compound & case & method & remark & P$_{min}$ (q = 0), lowest principal value of the elastic dipole tensor P$_{ij}$ (P > 0 for expansion) [eV] & second-largest principal component of the elastic dipole tensor for charge state 0 (positive if the defect expands the lattice) [eV] & P$_{1}$ in the 0 charge state (elastic dipole principal values ordered P$_{1}$ ≥ P$_{2}$ ≥ P$_{3}$, positive for dilatation of the crystal) [eV] \\
\hline
GaN (gallium(III) nitride) & substitutional Be impurity at the Ga site paired with a substitutional Ca impurity at the Ga site, most stable configuration of each charge state & HSE06 hybrid DFT & not checked against measurements & -0.3 & 3.9 & 11.9 \\